Within TPSS, Ta₂Nb₃V [R3̄m, rhombohedral] (remark: doubtful: it includes the strain energy of another functional's geometry) is found to have a mixing energy relative to TaV₂ and TaNb₂ in the Fd3̄m structure of 20.97 meV atom⁻¹.